Calculated properties

According to DFT-r2SCAN, Cd₂Ti₄N₃ (P6₃mc) has a total magnetic moment per atom of 0.00 μB/atom.

According to r²SCAN+rVV10, In (Cmce) has a total magnetic moment per atom of 0.00 μB/atom.

At the optB86b-vdW level, bismuthyl nitrate (Cmme) shows an average volume per atom of 13.8 Å^3/atom.

According to r²SCAN+rVV10, the (102) surface of PtRuTe4 (P21/c) has an E_vac − EF of 4.77 eV.

At the r²SCAN+U level, CoAsO4 (P3121) shows a calculated E_gap of 1.73 eV.

According to r²SCAN+rVV10, AlMo₃Si₂ON₈H₃ (Cm) has a shear modulus μ of 67 GPa and a modulus of elasticity in tension of 174 GPa.

At the r²SCAN+rVV10 level, GaAl3N4 (Pmn21) shows a formation energy of -1.43 eV atom⁻¹.

According to DFT-r2SCAN, the (130) surface of Au5Zn (Cmmm) has an E_vac − EF of 4.87 eV.

At the r²SCAN+rVV10 level, YTeBr (Pnma) shows a bulk modulus B0 of 41 GPa.

According to r²SCAN+U, TiSn₂O₄ (P4₂/mbc) has a volumetric mass density of 5.36 g/cc and an energy relative to competing phases of 23 meV/atom.

According to DFT-r2SCAN, Sc₂CoNi₂Si (Amm2) has a total magnetic moment per atom of 0.00 μB/atom.

At the DFT-PBEsol level, Y₁₀Rh₃Pd₂₇ (I4/m) (remark: the magnetic order is undecided) shows a highest magnetic moment on any atom of 0.07 Bohr magnetons, a μ_0M_s of 0.00 T, a magnitude of the spin polarisation P at the Fermi energy of 4 % and a magnetic energy difference ΔE = E_other − EFM (lowest-energy other order) of 0.0 meV per magnetic atom.

According to DFT-r2SCAN, the (001) surface of AlGeTaO6 (Pbcn) has a surface formation energy of 1.27 J/m².

At the DFT-HSE06 level, Si (P42/ncm) shows a calculated E_gap of 1.37 eV. Experimentally, Si (cubic, Fd-3m) has a band gap of 1.11 eV.

According to DFT-r2SCAN, Co₄Ni₅Zn (Cmmm) has a formation energy of -0.04 eV atom⁻¹.

At the DFT-r2SCAN level, NiSn₂ (Fm3̄m) shows a formation energy of -0.13 eV atom⁻¹.

At the a fit to the RPA's screening (on r²SCAN's bands) level, SiTeS (P2₁/c) shows a screening parameter μ of 1.17 Å⁻¹.

At the r²SCAN+rVV10 level, CuSn2As3 (I-4m2) shows a shear modulus μ of 27 GPa and a modulus of elasticity in tension of 70 GPa.

At the DFT-r2SCAN level, Sr3Sc2O5Te (P4/mmm) shows a total magnetic moment per atom of 0.00 μB/atom.

At the DFT-r2SCAN level, Sc₂Ni₇ (R3̄m) shows a formation energy of -0.36 eV atom⁻¹.

According to DFT-r2SCAN, tetragonal pentatantalum trisilicide (face: (0 0 1)) has a contribution of {001} to the surface area of the equilibrium crystal shape (ECS) of 1 %.

According to DFT-r2SCAN, KNaLa2V2O8 (P21/m) has a volumetric mass density of 5.07 g/cc, an energy relative to competing phases of 42 meV/atom and a cohesive energy Ec of 5.95 eV atom⁻¹.

At the the study of adsorption in BEEF-vdW (on RPBE's structures) level, the (10-12) surface of Zr2TiC3 (P-3m1) shows a BEEF-vdW ensemble uncertainty in the H adsorption energy of 0.12 eV, a Bayesian error estimate for the OH adsorption energy (BEEF-vdW) of 0.30 eV and a Bayesian error estimate (BEEF-vdW) for the difference in hydrogen and OH adsorption energies of 0.36 eV.

According to DFT-r2SCAN, Dy₃SbO₆ (I2₁3) has a formation energy of -3.21 eV atom⁻¹.

According to r²SCAN+rVV10, a (110) slab of half-Heusler ZrPdGe has a surface formation energy of 2.25 J/m².

At the DFT-r2SCAN level, a (120) slab of monazite-type bismuth phosphate (P2₁/c) (remark: perhaps lowered by a distortion) shows a surface formation energy of 0.56 J/m².

At the DFT-r2SCAN level, the (105) surface of NiPd2Pt2 (I4/mmm) shows an E_vac − EF of 5.22 eV.

According to DFT-r2SCAN, Cs2K2Mg3F10 (I4/mmm) has a total magnetic moment per atom of 0.00 μB/atom.

At the DFT-r2SCAN level, an interstitial hydrogen atom (Hᵢ) in nickel diphosphide (Pnnm) shows a binding energy (BE) of one additional H atom of -1.06 eV, a volume change on inserting one H atom of 6.3 Å³ and a total magnetic moment of the cell with one extra H atom relative to the pristine cell of 0.00 Bohr magnetons.

At the RPBE level, a (001) slab of MgNi₈In₃N₂ (P2/m) (remark: relaxed again to a volume 8% larger than its try's) shows an O adsorption energy (RPBE) of 0.20 eV, an E_ads of CO (RPBE) of -1.43 eV and a RPBE ΔΔE_ads (O − CO) of 1.64 eV.

According to DFT-r2SCAN, HoNi₄In (Cmmm) has a formation energy of -0.32 eV atom⁻¹.

According to HSE06+D3, AgBe₂GaTe₄ (I4̄2m) has a formation energy of -0.34 eV atom⁻¹.